First-principles data

formula  system  theory  remark  result
aqueous Si-Si bond oxidation reaction Si(SiH3)F2-SiH3 + H2O2 (cluster model of silicon)  without additional explicit water molecules, one-step (concerted) oxidation, etchant at 1 M  ωB97M-V/C-PCM//B3LYP-D4  this method missed its lab check; a closed shell was kept, though an open one is lower; probably too high, as this functional overestimates saddles with a long O-O bond  Gibbs energy of the transition state relative to the separated reactants (2 Si-O bonds form, Si-Si breaks, O-O breaks and H transfer, 25 °C) 138.4 kJ/mol
aqueous cleavage of the Ge-O bond of Ge(GeH3)3-OGeH3 (a cluster model of germanium's native oxide) by H2O2 (keeping its O-O bond)  3 additional explicit water molecules, 1 M etchant, direct pathway without adduct formation  LC-ωPBE-D3(BJ)/SMD//B3LYP-D4  this method missed its lab check; no saddle was found, so a constrained structure stands in for it  Gibbs energy of the transition state relative to the separated reactants (Ge-O forms and Ge-O breaks, 25 °C) 108.8 kJ/mol
aqueous W-O scission with OH⁻ as the etching species (WO2(OH)-OWO2OH cluster for WO3)  3 additional explicit water molecules, 1 M etchant, hydrolysis  ωB97M-V/C-PCM//B3LYP-D4  this method missed its lab check; the vibrations don't confirm a saddle; includes the metal's uptake of water; the metal may hold too few waters; forms with a further bridge, which can be much lower, were left out  Gibbs energy of the transition state relative to the separated reactants (W-O breaks, 25 °C) -132.0 kJ/mol
the aqueous cleavage of the Hf-O bond of Hf(OH)3-OAl(OH)2(H2O) (a cluster model of doped or mixed HfO2) by water  3 further explicit waters, in pure water, hydrolysis  r²SCAN-D4/SMD//B3LYP-D4  this method missed its lab check; includes the metal's uptake of water; the metal may hold too few waters; forms with a further bridge, which can be much lower, were left out  Gibbs energy of the transition state relative to the separated reactants (Hf-O breaks, 25 °C) -31.0 kJ/mol
the aqueous cleavage of the Ge-Ge bond of GeH2(GeH3)-GeH3 (a cluster model of germanium) by HF  4 further explicit waters, etchant at 1 mol/L, direct path with no adduct  ωB97M-V/C-PCM//B3LYP-D4  this method missed its lab check; a structure keeps a stray imaginary mode  Gibbs energy of the transition state relative to the separated reactants (Ge-F forms, Ge-Ge breaks and 4 H transfers, 25 °C) 162.6 kJ/mol